| Compound | System | Functional | Remark | Result |
|---|---|---|---|---|
| monoclinic (P21/c) HfO2 with N on 3.12% of the anion sites and compensating vacancies on 1.56% of the O sites | clamped to the polar phase's (001) plane at -2% biaxial strain, in its own lowest orientation, Hf32O61N2 cell | r2SCAN+rVV10 | - | volume/cation 33.36 Å^3; σin-plane, mean (+ tensile, − compressive) -10.3 GPa |
| a Si dangling bond (backed by three Si) with added H near the interface of HfSiO4 on Si(001) | 0.6 Å into the Si from interface 2, the lower (001) face of Si against HfSiO4 | r2SCAN | one site in one model; a lower structure may be missing; the same calculation in HSE06 missed its lab check | defect binding energy (positive if binding is favorable) relative to H_i placed 7.9 Å inside the Si, with the Fermi energy at the VBM of Si 2.20 eV; E_bind w.r.t. interstitial H lying 7.9 Å into the Si (mid-gap Fermi energy in Si, positive for exothermic binding) 2.58 eV; binding energy Eb vs. H_i located 7.9 Å into the Si (EF at the Si CBM, positive = bound) 2.39 eV |